Simulation summary

When gaseous HfI4 (name: hafnium tetraiodide) is calculated with binary-encounter-Bethe (BEB) theory on G0W0 levels//ωB97X-D3(BJ) (remark: not checked against measurements), the total electron-impact ionization cross section Q_ion(10 eV) is 0.128 Å², the total electron-impact ionization cross section Q_ion(12 eV) is 2.71 Å², the total electron-impact ionization cross section Q_ion(15 eV) is 8.30 Å², the total electron-impact ionization cross section Q_ion(20 eV) is 15.1 Å², the total electron-impact ionization cross section Q_ion(30 eV) is 22.6 Å² and the total electron-impact ionization cross section Q_ion(50 eV) is 26.2 Å².

We ran PBEsol on HSE06 geometries on the (B_{Si}–F_{O}) defect complex in zircon-type hafnium silicate (charge +1, spin 1/2, about Cs symmetry) and found that its total boron spin population is -0.01 electrons, its total fluorine spin population is 0.00 electrons, its total hafnium spin population is -0.02 electrons, its total oxygen spin population is 1.03 electrons and its total silicon spin population is -0.01 electrons.

When perovskite PbTiO3 with 4 Zr for Ti in 8 formula units (one quasi-random cell, stress-free, space group Cc, pseudocubic axes a ≤ b ≤ c) is calculated with DFT (PBEsol) (remark: the same calculation in r2SCAN+rVV10 missed its lab check; the cell is polar, so this may be a frozen ferroelectric's response), the soft TO mode frequency for E ∥ a is 59 cm⁻¹, the soft-mode frequency along the b axis is 76 cm⁻¹, the frequency of the soft mode polarized along c is 76 cm⁻¹, the a-axis soft-mode contribution normalized to the a-axis ionic dielectric constant is 0.53, the Δε_soft/ε_ion along b is 0.31 and the soft-mode share of the c-axis lattice permittivity is 0.31.

When the gas-phase protolysis MoCl3F3 + HCl → MoCl4F2 + HF is calculated with ωB97X-D3(BJ), the d(Mo-F) for the reacting bond of reactant 1 is 1.84 Å, the Mayer bond order of the reacting Mo-F bond in the first reactant is 0.95, the Hirshfeld charge q_Mo in reactant 1 is 0.92 e, the H–Cl interatomic distance for the bond undergoing reaction in the second reactant is 1.28 Å and the Mayer bond order of the second reactant's reacting hydrogen–chlorine bond is 0.99.

When the reaction [Zn(H2O)6]²⁺ + C10H8N2 ⇌ [Zn(C10H8N2)(H2O)4]²⁺ + 2 H2O in aqueous solution (ligand, in any protonation state: 2,2′-bipyridine) is calculated with r²SCAN-D4/SMD//B3LYP-D4 with no outer waters (remark: the same calculation in ωB97M-V/SMD missed its lab check; the method's mean absolute error on like measurements is 10.1 log units), the log10 of the complex formation constant at 25 °C is 9.9.

We ran HSE06 hybrid DFT on Ge_{Hf} in HZO (HfZrO4) (space group Pc, monoclinic) (net spin 1 μB at charge +1 and 0 μB at charge 0) (remark: such barriers missed their lab check, and real ones can be far lower) and found that its classical electron-capture energy barrier from the crossing of the configuration-coordinate curves, initial charge +1 is 1.98 eV.

We ran harmonic transition-state theory on r²SCAN+rVV10//rev-vdW-DF2 on the reaction Rh(cod)(Cp)* → Rh(cod)* + (Cp)* on Rh(211) precovered with 7.3 CO per nm² (1.78 nm² cell, cod: 1,5-cyclooctadiene) (remark: the same calculation in rev-vdW-DF2 missed its lab check on clean surfaces' barriers; the slab's lower magnetic state isn't used; may be too fast, as any rise to the separated fragments isn't counted) and found that its base-10 logarithm of the reaction probability per incident gas molecule at 300 °C, if not blocked by the layer is 0.0.

When the (Li_{Ga}–Mg_{Ga}) defect complex in gallium nitride (GaN) (net spin 1 μB at charge -2 and 0 μB at charge -3) is calculated with HISS (remark: the pair isn't bound at some charges; such values missed their lab check), the luminescence band width at 0 K for capture of an electron by the defect with charge -2 is 0.50 eV and the spectral width of the emission at T = 0 K (h⁺ capture, initial q = -3) is 0.47 eV.

When the homogeneous gas-phase protolytic reaction between Al(CH3)2Cl and PH3 producing Al(CH3)2(PH2) and HCl is calculated with r²SCAN-D4//ωB97X-D3(BJ), the 298 K reaction enthalpy is 123.7 kJ mol⁻¹.

When the reaction AlF* + H* → Al* + HF* on Al-terminated NiAl(100) is calculated with RPBE//rev-vdW-DF2 (remark: freeing the products takes more than this barrier; a much lower path may exist; probably too high; only an estimate, as no saddle converged; a reactant or product has no intact minimum), the energy barrier measured from the isolated adsorbed reactants is 2.37 eV.

We ran LC-ωPBE-D3(BJ)/SMD//B3LYP-D4 on the Cd(OH)(H2O)2-TeH + H2O2 reaction in water (Cd–Te bond oxidation, cluster model of CdTe) (3 further explicit waters, etchant at 1 mol/L, multistep oxidation) (remark: this method missed its lab check; B3LYP-D4 and ωB97M-V disagree, so the saddle may be misplaced; the metal has fewer neighbors than in many solids, so may react far more easily than its film; the metal may hold too few waters; ωB97M-V's barriers on metals are below measured ones) and found that its Δ‡G at 25 °C (greatest increase from the reactants or any preceding local minimum, counting those off the path) is 122.4 kJ mol⁻¹ and its per-bond log10 TST rate (rate in s⁻¹) for 1 M etchant at T = 25 °C is -8.6.

When interstitial O near the interface of amorphous HfO2 on amorphous InGaZn4O7 (0.1 Å into the amorphous InGaZn4O7 from interface 2, bonded to 2 O at charge +2, bonded to 1 Ga + 1 Hf + 1 Zn at charge -2) is calculated with TASK (remark: one site in one model; one charge is only metastable; the glass itself may hold the carrier; the same calculation in HSE06 missed its lab check), the E(+2/+1) − E_V, with E_V of amorphous InGaZn4O7 is -0.72 eV.

When beryllium and tin co-doped zinc blende GaN, 25 at.% Be and 25 at.% Sn on the cation sublattice (stress-free, one quasi-random Ga24Be12Sn12N48 cell) is calculated with r²SCAN+rVV10 (remark: not checked against measurements), the lattice constant a is 4.477 Å.

We ran HSE06-D3(BJ)//r²SCAN+rVV10 on the ligand transfer F* + Ga(CH3)3 → CH3* + GaF(CH3)2, which hands CH3 to a top Zn atom (originally bonded to 4 F and 1 O) on fluorinated wz-ZnO(10-10), 11.9 F nm⁻² (1.34 nm² cell) (remark: r2SCAN+rVV10 missed its lab check on barriers; a higher saddle may lie on the way; a lower path may exist; a more strongly bound state lies off this path; the barrier may be largely the molecule's release from another site; the surface is metastable, as it has a lower form) and found that its overall energy barrier, desorption included (largest energy rise from any state to any later state) is 1.34 eV.

We ran HSE06 on r²SCAN+rVV10 geometries on antipolar orthorhombic ZrO2 (space group Pbca) in which aluminum substitutes for 6.25% of the cations and chlorine for 3.12% of the anions (stress-free, one quasi-random Zr30Al2O62Cl2 cell) (remark: not checked against measurements) and found that its calculated band gap E_g (counting any defect levels) is 5.16 eV.

We ran r²SCAN on r²SCAN+rVV10 geometries on a freestanding (001)-oriented ZrO2 thin film 2 cation layers thick, cut from the ferroelectric orthorhombic Pca2_1 phase (polar axis c, with 2 H2O taken up on each face per 27 Å² cell) (remark: the same calculation in r2SCAN+rVV10 missed its lab check; includes the effect of the field from its faces' net charge; it may have no barrier to the lower form; rough, as the bare film leaves this phase; only metastable) and found that its adsorption energy per H2O relative to the bare film (negative if favorable) is -1.194 eV.

We ran LAK on r²SCAN geometries on an O atom (bonded to 2 In and 2 Ga at 1.91 to 2.41 Å) in non-crystalline In–Ga–Zn oxide with [In]:[Ga]:[Zn] = 3:2:1 (defect-free, quenched sample 8) (remark: such values missed their lab check; a learned potential made the glass) and found that its ¹⁷O quadrupole coupling constant (C_Q) is 2.89 MHz.

When interstitial hydrogen in the subsurface region of stepped Mo(321) (1.8 H atoms/nm², most stable site 2.15 to 4.3 Å deep) is calculated with BEEF-vdW on rescaled rev-vdW-DF2 geometries, the hydrogen absorption energy E_abs referenced to gas-phase 1/2 H2 (negative values are exothermic) is 0.71 eV.

We ran HISS on Al_{i} in alpha-aluminum oxide (space group R-3c, rhombohedral) (net spin 0 μB at charge -1 and 1 μB at charge -2, in a metastable form at charge -1) and found that its ΔQ (-1/-2) is 2.99 amu^½ Å and its maximum ionic displacement between the -1 and -2 charge states is 0.32 Å.

When P_{O} in YAG (YAG) (space group Ia-3d, cubic) is calculated with r²SCAN with HSE06 band edges (remark: a further charge may be stable; this method missed its lab check), the maximum stable charge state, q_max is 7 e.

When a Cl atom (bonded to Ta, and to Si of the surface; one of 2 alike) of intact adsorbed TaCl5 on pristine p(2×2)-reconstructed Si(100) with buckled dimers (coverage 0.85 per nm²) is calculated with HSE06 ΔSCF on r²SCAN+rVV10 geometries (remark: not checked against measurements; partly dissociated, with a bond stretched by over 18%; at best metastable, as a reacted form is lower), the Cl 2p3/2 BE shift from the 5-atom average of Cl bonded to Ta in gas-phase TaCl5 is -1.52 eV.

We ran G₀W₀@r²SCAN + r²SCAN relaxation energies on W_{Si} in zirconium silicate (ZrSiO4) (space group I4_1/amd, tetragonal) (remark: spin-orbit coupling matters here, and is left out; less sure for a partly filled d or f shell; the host's gap may be too narrow; not converged with the cell's size; not checked against measurements) and found that its (+2/+1) double donor level above the valence band is 3.74 eV.

When Ge_{N} in Ti2AlN (space group P6_3/mmc, hexagonal) is calculated with RPBE on r²SCAN geometries (remark: not checked against measurements), the defect formation energy of dissolved Ge, chemical potentials set by bulk Ge and N2 is 5.63 eV.

We ran r2SCAN meta-GGA on Zr_Ir in a-Ir45Ta55 (mean over sites) (remark: a learned potential made the glass) and found that its Zr Bader charge is 1.36 e, its Bader atomic volume of Zr is 12.9 Å^3, its Zr magnetic moment is 0 μ_B and its nearest-neighbour distance from Zr is 2.61 Å.

When an O atom (bonded to 2 Ga and 2 Zn; to 2 Ga and 1 Zn without the defect; 3.77 Å from the defect) at interstitial H (charge +1; as a hydroxyl; nearest metals Ga at 2.4 Å, Ga at 2.5 Å, Ga at 2.6 Å, Zn at 2.9 Å and Zn at 3.1 Å) in amorphous GaZnO_x (Ga/Zn = 1/1) is calculated with HSE06 on r²SCAN geometries (remark: such values missed their lab check; a learned potential made the glass; includes a lasting rearrangement of the glass), the ¹⁷O quadrupole coupling constant (C_Q) is 3.69 MHz.

When a freestanding (011)-oriented HfO2 thin film 8 cation layers thick, cut from the ferroelectric orthorhombic Pca2_1 phase (polar axis c, bare) is calculated with r²SCAN+rVV10 (remark: this method missed its lab check; it may have no barrier to the lower form; only metastable), the interlayer relaxation between cation layers 7 and 8 relative to the bulk (numbered from the positive polar surface) is -17.9 %.

We ran r²SCAN with semicore states on an O atom (bonded to 3 In at 2.05 to 2.11 Å) in non-crystalline In–Ga–Zn oxide with [In]:[Ga]:[Zn] = 10:1:1 (defect-free, quenched sample 5) (remark: such values missed their lab check; a learned potential made the glass) and found that its ¹⁷O quadrupole coupling constant (C_Q) is 4.63 MHz.

We ran r²SCAN-D4/SMD//B3LYP-D4 on the aqueous cleavage of the Sn-O bond of Sn(CH3)2(OH)-OSn(OH)2CH3 (a cluster model of a tin-oxo resist) by HF with H3O⁺ (3 further explicit waters, etchant at 1 mol/L, its parts already together, a path on which the metal first binds the new group) (remark: this method missed its lab check; the change with temperature is unreliable; a lower path may exist; the metal has fewer neighbors than in many solids, so may react far more easily than its film; the metal may hold too few waters; ωB97M-V's barriers on metals are below measured ones; forms with a further bridge, which can be much lower, were left out) and found that its log10(k_Eyring/s⁻¹) per bond at 80 °C with 1 mol/L pre-associated etchant is 7.7.

We ran r²SCAN+rVV10 on Re_3/α-cristobalite SiO2(101) with 4.9 single Si–OH groups per nm² (unreacted with the surface) (remark: this method missed its lab check; may include a change of the surface itself; rests on an intact structure that is metastable against reacting with the surface; the flat form isn't level) and found that its energy of the heaped or upright form relative to the flat-lying form is 0.17 eV.

When fcc Cu Σ7 (321)[-111] symmetrical tilt boundary containing Bi (one solute atom per 0.96 nm²) is calculated with r2SCAN meta-GGA (remark: this method missed its lab check), the solute segregation energy to the lowest-energy site from a substitutional site in bulk Cu (negative if bound) is -1.23 eV.

When an O atom (bonded to 1 Al at 1.84 Å and 2 Hf at 2.07 to 2.19 Å; bonded to the added Al; 2.2 Å into the monoclinic HfO2(010) from the electrode's outer plane) at Al on Ti's site (0.4 Å outside the electrode's outer plane) in a stack of TiN(001)/m-HfO2(010)/TiN(001) stack is calculated with LAK ΔSCF on r²SCAN geometries (remark: atoms' shifts narrowly missed their lab check; one small model of the interface; the stack has a lower, rebuilt form), the O 1s CLS vs. the same atom with the defect absent is 0.39 eV.

When a Ga atom (with a share of the trapped electrons; neighbours O at 1.85, 1.90 and 1.93 Å; nearest metal Ga at 2.44 Å; 1.69 Å from the defect) at an O vacancy (charge 0; the missing O was bonded to 1 In and 2 Ga; nearest metals Ga at 1.7 Å, Ga at 1.8 Å, In at 2.6 Å, In at 3.2 Å and Zn at 3.5 Å) in non-crystalline In–Ga–Zn oxide with [In]:[Ga]:[Zn] = 2:3:1 is calculated with r2SCAN meta-GGA (remark: a learned potential made the glass), the number of s electrons gained within the atom's sphere on introducing the defect is 0.09.